First-principles data

compound & case & theory & remark & acceptor ionization energy (0/1-) [eV] & (0/1-) defect level below the bottom of the conduction band [eV] & (1-/2-) defect level above the top of the valence band [eV] & (1-/2-) defect level below the bottom of the conduction band [eV] \\
\hline
4H-silicon carbide & Ba replacing C (BaC), substitutional site 2b, coordination number 4 with Si ligands, mean bond length at the site 1.88 Å & r²SCAN with HSE06 band edges & the host's gap may be too narrow & 2.45 & 0.69 & 2.73 & 0.41 \\